| Crystal | Symmetry | Case | Functional | Remark | E_surf [J m-2] | experiment |
|---|---|---|---|---|---|---|
| TiN(1 1 0) surface | - | slab thickness = 5.9 Å | MEAM (force field) | - | 2.62 | - |
| TaCu(112̄0) surface | P6̄m2 | slab thickness = 7.0 Å | PET-MAD-S 1.6 (machine-learned potential) | - | 2.00 | - |
| Ru₂P(1 1 1) surface | Fm3̄m | slab thickness = 9.5 Å | DFT (PBEsol) | - | 2.10 | - |
| GaNbO4 | Cmmm | (010) surface, 6.7 Å film | DFT (PBEsol) | - | 0.23 | - |
| Ru₂SnSeS₂(0 1 0) surface | Pc | slab thickness = 6.0 Å | DFT (PBEsol) | - | 1.16 | - |
| wurtzite AlN | P63mc | (11-20) surface, 9.4 Å film | PBE+D3 | doubtful: it includes the strain energy of another functional's geometry | 2.73 | - |
| TiO2(B) | C2/m | (001) surface, 12.5 Å film | DFT (r2SCAN) | - | 0.63 | TiO2 (rutile, P42/mnm): mean surface energy 2.2 J/m² (calorimetry) |
| CoNiSi₄(1 0 0) surface | C2/m | slab thickness = 18.5 Å | DFT (PBEsol) | - | 1.50 | - |
| ordered Ta₀.₅Nb₀.₅N(112̄0) surface | P6̄m2 | slab thickness = 4.4 Å | PET-OMAD-S (machine-learned potential) | - | 2.51 | - |
| MoNi4 | I4/m | (110) surface, 8.1 Å film | PET-OMat-S (machine-learned potential) | - | 2.56 | - |
| AlBN₂(112̄0) surface | P3m1 | slab thickness = 10.0 Å | DFT (PBE) | doubtful: it includes the strain energy of another functional's geometry | 0.81 | - |
| K₂PbPCl(1 0 0) surface | Cmmm | slab thickness = 9.8 Å | DFT (r2SCAN) | - | 0.12 | - |
| VTiCN | R3m | (11-20) surface, 4.4 Å film | PET-OMat-S (machine-learned potential) | - | 2.74 | - |
| t-HfO₂(1 0 0) surface | - | slab thickness = 9.0 Å | PW91 | doubtful: it includes the strain energy of another functional's geometry | 1.53 | - |
| Cd2SSe | P3m1 | (11-20) surface, 10.5 Å film | DFT (PBEsol) | - | 0.33 | - |
| RbBSe₃(0 1 0) surface | P2₁/c | slab thickness = 18.4 Å | SevenNet-l3i5 (machine-learned potential) | - | 0.06 | - |